Crystal, Space group, System, Theory, Remark, net magnetization [Bohr magnetons per atom], experimental value
CsCoCl₃ (cesium cobalt trichloride), "P6₃/mmc, hexagonal", under biaxial strain of +0.75% in the (0001) plane, DFT-PBEsol, -, 0.6, -
CaUSi₄, "I4̄m2, tetragonal", -, DFT-PBEsol, -, 0.3, -
Hf₅Mn₄Co, "P4/mmm, tetragonal", -, DFT (LDA), -, 0.2, -
FePtCu₂, "I4̄m2, tetragonal", -, DFT (r2SCAN), -, 0.9, -
CoNi, "R3̄m, rhombohedral", -, MS1, -, 1.2, "Co0.5Ni0.5 (alloy, Fm-3m): saturation moment per atom = 1.14 μB"
Co₂IrNi₃Ga₂, "P4̄m2, tetragonal", under biaxial strain of +1.5% in the (001) plane, DFT-PBEsol, -, 0.5, -
La6Mn2InGaS14, P3, spins alternating (0001) planes, HISS, -, 0.0, -
Fe₄Pt₃Ni, "Pmmm, orthorhombic", -, GAM, -, 1.8, -
MnZnF4, Pnc2, -, DFT (r2SCAN), not the ground state, 0.8, -
CoPd₄Ni₂Cu, "P4mm, tetragonal", under biaxial strain of -1% in the (001) plane, DFT-PBEsol, "doubtful: the k-mesh, or the interpolation on it, may be too coarse", 0.6, -
Mn3Ni5, Cmmm, "+2% uniaxial strain along [010], other dimensions held", DFT-PBEsol, -, 1.6, -
V₃CrN₄, "R3̄m, rhombohedral", -, DFT (LDA), doubtful, 0.2, -